r²SCAN predicts that AsCu2S2Se (Cmc21) has a centroid of the occupied Se 4p PDOS (E_F = 0) of -3.09 eV, a sulfur 3p occupation number per atom of 4.7 and a centroid of the occupied S 3p PDOS (E_F = 0) of -4.05 eV. r²SCAN predicts that BiC2SbY4 (P-6m2) has a centroid of the occupied Bi 6p PDOS (E_F = 0) of -2.61 eV, an antimony 5s occupation number per atom of 1.6, a centroid of the occupied Sb 5s PDOS (E_F = 0) of -9.27 eV, an antimony 5p occupation number per atom of 3.6 and a centroid of the occupied Sb 5p PDOS (E_F = 0) of -2.55 eV. r²SCAN gives BiCGaLa4 (Cmcm) a centroid of the occupied Ga 4p PDOS (E_F = 0) of -0.90 eV, a carbon 2p occupation number per atom of 3.1, a centroid of the occupied C 2p PDOS (E_F = 0) of -1.90 eV, a bismuth 6s occupation number per atom of 1.6, a centroid of the occupied Bi 6s PDOS (E_F = 0) of -10.80 eV and a bismuth 6p occupation number per atom of 3.8. r²SCAN predicts that Cu2InSnS4 (I-42m) has a centroid of the occupied Sn 5s PDOS (E_F = 0) of -6.85 eV, a tin 5p occupation number per atom of 1.7, a sulfur 3p occupation number per atom of 4.7 and a centroid of the occupied S 3p PDOS (E_F = 0) of -4.48 eV. r²SCAN+rVV10 gives GdCCl (C2/m) a centroid of the occupied Cl 3p PDOS (E_F = 0) of -5.09 eV. r²SCAN gives CuS3Sc2Se (R-3m) a centroid of the occupied S 3p PDOS (E_F = 0) of -2.42 eV. r²SCAN+rVV10 gives In2Te3 (C2/m) a centroid of the occupied Te 5p PDOS (E_F = 0) of -2.04 eV. r²SCAN predicts that C2CuSY4 (P-6m2) has a centroid of the occupied S 3p PDOS (E_F = 0) of -4.02 eV. r²SCAN+rVV10 gives SbSe2Te3Y6 (C2/m) a centroid of the occupied Te 5s PDOS (E_F = 0) of -12.72 eV, a tellurium 5p occupation number per atom of 4.6, a centroid of the occupied Te 5p PDOS (E_F = 0) of -4.34 eV, a selenium 4p occupation number per atom of 4.5 and a centroid of the occupied Se 4p PDOS (E_F = 0) of -5.33 eV. r²SCAN+rVV10 gives BiGa (C2/m) a centroid of the occupied Bi 6p PDOS (E_F = 0) of -2.73 eV. r²SCAN+rVV10 predicts that Ba2BiSbTe5 (Cmc21) has a centroid of the occupied Sb 5s PDOS (E_F = 0) of -9.55 eV, an antimony 5p occupation number per atom of 2.8, a tellurium 5s occupation number per atom of 1.9, a centroid of the occupied Te 5s PDOS (E_F = 0) of -11.37 eV, a tellurium 5p occupation number per atom of 4.8 and a centroid of the occupied Te 5p PDOS (E_F = 0) of -2.85 eV. r²SCAN+rVV10 predicts that Cu2MnTe4Tl2 (C2/m) has a centroid of the occupied Mn 3d PDOS (E_F = 0) of -3.38 eV, a tellurium 5s occupation number per atom of 1.8, a centroid of the occupied Te 5s PDOS (E_F = 0) of -11.28 eV, a tellurium 5p occupation number per atom of 4.5 and a centroid of the occupied Te 5p PDOS (E_F = 0) of -2.74 eV.